Task: estimate the ωB97M-V//r2SCAN+rVV10 result for SiH2(NEt2)2 adsorbed on bare wurtzite ZnO(10-10) (coverage 0.54 × 10¹⁴ cm⁻², molecular state) (remark: not checked against measurements; partly dissociated, with a bond stretched by over 18%).
Answer: adsorption energy (negative if bound) -3.12 eV

Task: estimate the r2SCAN result for the lithium-beryllium pair (LiGa–BeGa) in β-gallium oxide in C2/m (lowest-energy structure taken separately for each charge) (remark: the supercell may bias an open shell's anisotropy; not checked against measurements).
Answer: strain derivative of the formation energy in charge state 0 under tensile biaxial strain in the (001) plane -154 meV/% and slope of defect formation energy vs. axial tensile strain, uniaxial stress in the [100] direction, q = 0 -140 meV/%

Task: estimate the r2SCAN result for a Ga dangling bond (backed by three N) near the interface of SiO2 on the polar faces of Al0.25Ga0.75N (0.6 Å into the Al0.25Ga0.75N from interface 1, the metal face, (0001), of Al0.25Ga0.75N against SiO2, total charge 0, reaction: among the atoms of Ga• + HCl, a step that breaks Ga-Cl, Ga-H, Ga-O and Cl-H and forms Al-Cl and O-H) (remark: one path at one site in one model; a more direct path may be much lower; may include a change elsewhere in the stack; only H's modes are counted, with one too many at the saddle; not checked against measurements).
Answer: ΔZPE of the forward barrier for H 0.000 eV, zero-point energy correction to the forward activation energy, with deuterium 0.000 eV, ZPVE correction to the reverse reaction barrier with H -0.150 eV, ZPE(transition state) − ZPE(final state) for deuterium -0.106 eV, zero-point energy contribution to ΔE of reaction, with hydrogen 0.150 eV and zero-point vibrational energy (ZPVE) correction to the energy of reaction, deuterium case 0.106 eV

Task: estimate the ωB97M-V//ωB97X-D3(BJ) result for gaseous As(NEtMe)2(OH) (name: bis(ethylmethylamino)(hydroxy)arsine) (remark: not checked against measurements; the ion is at best metastable).
Answer: EA (adiabatic) -0.67 eV and VDE (anion) 1.23 eV

Q: What does HISS give for an interstitial H2 molecule in amorphous InGaZnO4 (remark: a learned potential made the glass; not checked against measurements)?
A: The σ(min. single-hop E<sub>a</sub>) over void-adjacent sites (H<sub>2</sub> migration, q = 0) is 0.38 eV.

Task: estimate the r2SCAN on HSE06 geometries result for a nickel dopant on a titanium site (NiTi) in tetragonal strontium titanate in I4/mcm (charge -2, spin 1, about C4h symmetry, nucleus: Ni with 6 O at 2.04 Å, part of the defect and with the most spin) (remark: some of the distortion may be the host's own).
Answer: spin-up minus spin-down electron count in the atom's Voronoi cell 1.670 electrons

Task: estimate the BEEF-vdW on rev-vdW-DF2 geometries result for an ordered monolayer of the carboxylic acid C7HF5O2 (R-COOH → RCOO* + H*, R = pentafluorophenyl, H* on a surface anion) on bare rutile TiO2(110) (remark: not checked against measurements; sensitive to the slab's thickness; a small difference, which magnifies errors).
Answer: reaction energy ΔE<sub>r</sub> per molecule inserted into the monolayer (from 2.09 to 2.61 molecules/nm², negative if downhill) -1.6 eV and reaction energy ΔE<sub>r</sub> per molecule inserted into the monolayer (from 2.61 to 3.49 molecules/nm², negative if downhill) -1.3 eV

Q: What does rev-vdW-DF2 give for Ni(TMEDA)Cl<sub>2</sub>* + Al(CH<sub>3</sub>)<sub>3</sub>* → Ni(TMEDA)Cl* + Al(CH<sub>3</sub>)<sub>3</sub>Cl* on Al-terminated Ni<sub>2</sub>Al<sub>3</sub>(10-11) (tmeda: tetramethylethylenediamine) (remark: this method puts whole depositions too far uphill)?
A: The Δ<sub>r</sub>E for separately adsorbed species is -0.29 eV.

Q: What does RPBE ΔSCF on r2SCAN+rVV10 geometries give for a Br atom (bonded to Ti, and to Ti of the surface; Br-Ti 2.87 Å, Br-surface Ti 2.71 Å; one of 2 alike) of intact adsorbed TiBr4 on clean C54-TiSi<sub>2</sub>(001) (coverage = 0.64/nm2) (remark: not checked against measurements; the thin slab distorts; the surface is metastable, as it has a lower form; partly dissociated, with a bond stretched by over 18%)?
A: The Br 3d5/2 BE shift (after adding the work function of the surface without adsorbates, reference: Br attached to Ti in TiBr<sub>4</sub> vapor) is -3.28 eV.

Q: What does r2SCAN give for a Zn atom (neighbours O at 1.88, 1.89 and 1.89 Å; nearest metal Zn at 2.74 Å; 2.58 Å from the defect) at an O vacancy (charge +2; the missing O was bonded to 2 In and 2 Zn; nearest metals Zn at 2.0 Å, In at 2.4 Å, Zn at 2.6 Å, In at 2.9 Å and Zn at 3.3 Å) in amorphous In-Zn oxide (In:Zn = 1:5) (remark: such values missed their lab check; a learned potential made the glass)?
A: The ⁶⁷Zn quadrupolar coupling constant C_Q is 53.7 MHz and the quadrupolar asymmetry is 0.11.

Q: What does r2SCAN give for a Ga atom (bonded to 4 O at 1.83 to 1.87 Å) (the higher in coupling of 2 such) in amorphous oxide of Ga and Zn in the atomic ratio 5:1 (defect-free, melt-quenched sample 8) (remark: such values missed their lab check; a learned potential made the glass)?
A: The ⁷¹Ga QCC (C_Q) is 19.6 MHz and the quadrupolar asymmetry is 0.59.

Task: estimate the HSE06-D3(BJ)//r2SCAN+rVV10 with a ωB97M-V cluster correction result for the etch step (*O)3SiF + HF(g) + H2O(g) → (*O)2SiF2 + *OH + H2O(g) (HF breaking the Si-O back bond, with H2O as the proton's relay) on low-cristobalite SiO<sub>2</sub>(101) with 4.9 NH<sub>2</sub> per square nanometre (periodic slab with a lateral area of 1.63 nm²) (remark: not checked against measurements; the surface is metastable, as it has a lower form).
Answer: E<sub>rxn</sub> (non-interacting products minus non-interacting reactants) 0.11 eV and reaction energy from separated reactants to adsorbed products -0.34 eV

Q: What does optB88-vdW//rev-vdW-DF2 give for N(CH<sub>3</sub>)<sub>2</sub> on RuAl(110) with mixed Al/Ru termination (simulation cell of 1.01 nm² in the surface plane) (remark: not checked against measurements; at best metastable in rev-vdW-DF2; a forced packing, past saturation)?
A: The average formation energy ΔE<sub>form</sub> per adsorbed species at 7.9 adsorbates/nm², with gaseous CH<sub>4</sub>, NH<sub>3</sub> and H<sub>2</sub> as references is 3.55 eV.

Q: What does r2SCAN+rVV10 on rev-vdW-DF2 geometries give for an ordered monolayer of the alcohol C12H26O (R-OH → RO* + H*, R = dodecyl, H* on a surface anion) on clean rutile GeO<sub>2</sub>(110) (remark: not checked against measurements; sensitive to the slab's thickness; a small difference, which magnifies errors; at one density or more, protons moved, so the layer isn't quite the equation's product)?
A: The reaction energy ΔE<sub>r</sub> per molecule inserted into the monolayer (from 2.80 to 3.74 molecules/nm², negative if downhill) is -2.5 eV and the reaction energy ΔE<sub>r</sub> per molecule inserted into the monolayer (from 3.74 to 4.20 molecules/nm², negative if downhill) is -1.0 eV.

Q: What does r2SCAN give for Ni<sub>3</sub>Sn<sub>4</sub> in C2/m (isotypic with Ni<sub>3</sub>Sn<sub>4</sub> (b < c < a, β = 105°), stretched along [100] with all other stresses free to relax)?
A: The deformation energy ΔE at 13.1% strain in tension is 107.3 meV/atom, the deformation energy ΔE at 13.8% strain in tension is 115.2 meV/atom, the deformation energy ΔE at 14.1% strain in tension is 119.1 meV/atom, the deformation energy ΔE at 14.4% strain in tension is 121.9 meV/atom and the deformation energy ΔE at 15% strain in tension is 127.5 meV/atom.

Task: estimate the r2SCAN result for a Zn atom (bonded to 4 O; 2.35 Å from the defect) at interstitial H (charge -1; as a hydroxyl; nearest metals Zn at 2.3 Å, Zn at 2.5 Å, Ga at 2.6 Å, Ga at 2.6 Å and Zn at 2.7 Å) in amorphous In-Ga-Zn-O (In:Ga:Zn = 1:3:6) (remark: not checked against measurements; a learned potential made the glass; it may ionize in a larger cell; metals trap two of the electrons, and in HSE06 such forms are almost never as stable as charge +1; without the cell's charged background, about 0.2 eV higher per unit of positive charge; with the core hole its sign may differ).
Answer: initial-state zinc 1s core-electron binding energy minus its mean value in the film without defects 0.00 eV and initial-state contribution to the Zn 1s binding energy shift, referenced to the same atom with no defect present 0.26 eV

Task: estimate the RPBE on r2SCAN+rVV10 geometries result for a wurtzite AlN(0001) capacitor with shorted TiC(110) electrodes (B1-phase TiC strained in plane to the film's lattice parameters, 8 cation layers in the film, monodomain) (remark: the same calculation in HSE06 missed its lab check; an electrode reconstructed; an interface reacted).
Answer: Schottky barrier for electrons Φ<sub>Bn</sub> (P away from the contact) 2.30 eV, n-type Schottky barrier with polarisation pointing towards the interface 1.90 eV, hole SBH at the interface on the tail side of the polarization vector 2.03 eV and p-type Schottky barrier with polarisation pointing towards the interface 2.42 eV

Task: estimate the r2SCAN molecular dynamics result for one impact of a neutral 25 eV N atom on bare m-HfO<sub>2</sub>(-111) surface (normal impact, in-plane distance from the aim point 0.80 Å for O (depth 1.2 Å) and 1.59 Å for Hf (depth 1.2 Å), sample at 0 K, depths referenced to the topmost host atom, negative outward) (remark: one trajectory, not a mean).
Answer: instantaneous separation r between the projectile and its nearest neighbour at 0.5 fs 3.48 Å, instantaneous separation r between the projectile and its nearest neighbour at 3.9 fs 3.03 Å, instantaneous separation r between the projectile and its nearest neighbour at 7.3 fs 2.64 Å, instantaneous separation r between the projectile and its nearest neighbour at 10.7 fs 2.05 Å, instantaneous separation r between the projectile and its nearest neighbour at 14.1 fs 1.51 Å and instantaneous separation r between the projectile and its nearest neighbour at 18.1 fs 1.04 Å

Q: What does optB88-vdW//rev-vdW-DF2 give for the elementary step CH<sub>3</sub>CH<sub>2</sub>I* → C<sub>2</sub>H<sub>5</sub>* + I* on CO-covered Ir(111) with 7.8 preadsorbed CO per nm² (simulation cell of 1.03 nm² in the surface plane) (remark: not checked against measurements; the layer rearranges into a higher form than its reference, and a lower one may exist)?
A: The Δ<sub>r</sub>E for separately adsorbed species is -0.65 eV.

Task: estimate the optB88-vdW//rev-vdW-DF2 result for ZrF<sub>3</sub>* on Si-terminated ZrSi<sub>2</sub>(021) (c < a < b) (remark: the same calculation in rev-vdW-DF2 missed its lab check).
Answer: adsorption energy E<sub>ads</sub> (negative = bound) -3.03 eV and energy of formation from Zr(s), HF(g) and H<sub>2</sub>(g) -6.54 eV

Task: estimate the r2SCAN on r2SCAN+rVV10 geometries result for a C atom (in C2H6Al; bonded to 3 H and Al; C-Al 1.99 Å) of the adsorbed product of the step O-H* + AlMe3 → O-AlMe2* + CH4 on O-terminated TiN(111) (1 ML of O on the sites of the next N layer, with H on one third of the O atoms) (coverage = 1.08/nm2) (remark: an idealized termination; the product may have lower forms).
Answer: Q<sub>Bader</sub> of C (ground state) -0.73 e

Q: What does ωB97M-V/C-PCM//B3LYP-D4 give for the aqueous-phase hydrolysis of the Si-O linkage by water in the Si(OSiH<sub>3</sub>)(OH)<sub>2</sub>-OSiH<sub>3</sub> cluster representing SiO<sub>2</sub> (microsolvated by 2 additional waters, in pure water, associative channel) (remark: this method missed its lab check; in ωB97M-V/SMD it lies below a neighboring minimum, so is no barrier from that side)?
A: The G<sub>rel</sub> of the 2nd TS (H transfer, 25 °C, reference: reactants at infinite separation) is 91.9 kJ mol⁻¹ and the free energy of TS3 with respect to the isolated reactants at 25 °C for Si–O bond cleavage with 2 hydrogen transfers is 97.7 kJ mol⁻¹.

Q: What does optB88-vdW on rescaled r2SCAN+rVV10 geometries give for (10-10) cleavage of zirconium disulfide in P-3m1 (1T, stepped cut, 3.68 × 11.71 Å cell) (remark: not checked against measurements)?
A: The relaxed work of separation (both faces together, for the lowest structure found in r2SCAN+rVV10) is 1.332 J/m².

Task: estimate the optB86b-vdW on r2SCAN geometries result for interstitial tin (Sn<sub>i</sub>) diffusion in iridium oxide in P4<sub>2</sub>/mnm (remark: not checked against measurements).
Answer: diffusion barrier along [001] 0.85 eV, activation energy for migration in three dimensions 1.83 eV, highest saddle-point energy along the Sn diffusion path relative to bulk Sn 5.28 eV, energy of the true interstitial relative to the lowest-energy configuration, in which it occupies a host site 0.01 eV and migration barrier for purely interstitial diffusion, without occupying a host lattice site 0.84 eV

Task: estimate the rev-vdW-DF2 result for the reaction Al(C2H5)* + H* → Al* + C2H6* on Al/Cu-terminated θ-CuAl2(101).
Answer: d<sub>TS</sub>(Al-C), breaking bond 2.18 Å, C-H separation at the saddle point for the nascent bond 1.55 Å, imaginary frequency of the transition state (magnitude, rigid slab) 1308 cm^-1, net atomic Bader charges summed over the adsorbate in the transition state 0.12 e and ZPE correction to E<sub>a</sub>,fwd -0.04 eV

Task: estimate the HISS result for a Si dangling bond (backed by three Si, a centre of the Pb family) near the interface of SiO2 on Si0.75Ge0.25(110) strained to Si (0.9 Å into the Si0.75Ge0.25 from interface 1, total charge 0, reaction: Si• + HF → Si-F + H) (remark: one path at one site in one model; not checked against measurements).
Answer: total-energy change from separated reactants to separated products 0.23 eV

Task: estimate the r2SCAN result for sodium in place of an tungsten atom in amorphous WSi<sub>2</sub> (site-averaged) (remark: not checked against measurements; a learned potential made the glass; some hops don't start from their lowest state; some hops differ from the host atom's; only 1 site gave a value; sites were chosen for an easy hop of the host's atom).
Answer: defect-pair binding energy with a neighbouring V_W (positive: attractive, negative: repulsive) 0.62 eV and relative activation energy for vacancy hopping vs W (barrier difference less binding) -2.43 eV

Q: What does r2SCAN on HSE06 geometries give for Ga on As's site next to Si on As's site in zinc-blende GaAs in F-43m (charge +1, spin 1, about Cs symmetry, nucleus: As with 4 Ga at 2.42 to 2.47 Å, 4.03 Å from the atom with the most spin, mean of 2 alike) (remark: the ground state is unsure; the isotropic part lacks core polarization; in a test radical the isotropic part was over 25% off the all-electron value)?
A: The A<sub>iso</sub>(⁷⁵As) is 13.0 MHz and the axial hyperfine interaction parameter b for ⁷⁵As (where A∥ = a + 2b) is 11.0 MHz.

Task: estimate the HSE06 on r2SCAN+rVV10 geometries result for osmium-doped 2H-MoSe<sub>2</sub> (P63/mmc) at a doping level of 6.7×10²⁰ atoms/cm³ (4.17% Mo-site substitution) (layered bulk, q = 0 dopants in a periodic supercell, cell fixed at the host r2SCAN+rVV10 lattice, dopant site mm2, spin-orbit coupling not included) (remark: not checked against measurements).
Answer: calculated E<sub>g</sub> (undoped host) 1.388 eV

Q: What does HSE06 give for Ag on Mo's site in 2H-MoSe2 in P63/mmc (remark: a charge may not be stable)?
A: The ZPL position for hole capture by a center of charge -2 is 1.15 eV, the Franck–Condon relaxation energy on hole trapping by the -2 charge state is 0.10 eV, the mean phonon energy ħω for hole capture at q = -2 is 22 meV, the lower bound on the electron–phonon coupling strength (Huang–Rhys S) for hole capture at defect charge -2 is 4.5, the classical activation energy for non-radiative capture of a hole by the defect with charge -2 is 2.83 eV and the luminescence band maximum for radiative capture of a hole by the defect with charge -2 is 1.05 eV.

Task: estimate the RPBE on rescaled r2SCAN geometries result for interstitial hydrogen (H<sub>i</sub>) diffusion in Ta<sub>5</sub>N<sub>6</sub> in P6<sub>3</sub>/mcm (remark: not checked against measurements; the real crystal is probably full of vacancies, unlike this ideal one).
Answer: classical energy barrier to three-dimensional migration (no ZPE) 2.56 eV and activation energy for three-dimensional migration including r2SCAN zero-point energy 2.51 eV

Task: estimate the r2SCAN result for an O atom (bonded to 2 In and 1 Ga; 1.63 Å from the defect) at interstitial H (charge +1; as a hydroxyl; nearest metals In at 2.5 Å, In at 2.6 Å, Ga at 2.6 Å, Zn at 2.7 Å and In at 2.7 Å) in amorphous In-Ga-Zn-O (In:Ga:Zn = 2:1:3) (remark: such values missed their lab check; a learned potential made the glass).
Answer: ¹⁷O quadrupolar coupling constant C_Q -4.38 MHz and quadrupolar asymmetry 0.82